## AlRuO4 (space group P21/c)
r2SCAN meta-GGA results
formation energy from the elements: -2.0 eV per atom

## GaGeO$_3$ (2-1-11) surface (space group P-31m)
r2SCAN meta-GGA results
remark: perhaps lowered by a distortion
E$_{surf}$: 1.2 J/m²